DFT results

AlSb in F-43m, Cd on Al's site at the Sb core of the 90° Shockley partial, Burgers vector 1/6⟨112⟩, line along ⟨110⟩, glide plane (111), core structure: glide set, with the double-period reconstruction, one defect per 17.5 Å of line by r2SCAN meta-GGA -> nearest-neighbor distance of Cd at the dislocation core, charge state -1 2.79 Å, net atomic charge of Cd at the dislocation core from Löwdin population analysis, charge state -1 1.18 e, separation between the most favourable binding site and the centre of the dislocation core in charge state -1 0.8 Å, excess Voronoi volume, in the undecorated dislocation core, of the lowest-energy site for defect charge -1 1.9 %